Computed values

Q: What does DFT-r2SCAN give for manganese iron boride (MnFeB2) (space group I41md, No. 109) (remark: doubtful: it includes the strain energy of another functional's geometry)?
A: The energy of mixing from MnB and FeB in the I41/amd structure is -31.35 meV/atom.

Task: estimate the DFT-r2SCAN result for manganese iron boride (Mn3FeB4) (space group Pc, No. 7) (remark: doubtful: it includes the strain energy of another functional's geometry).
Answer: energy of mixing from MnB and FeB in the I41/amd structure -24.60 meV/atom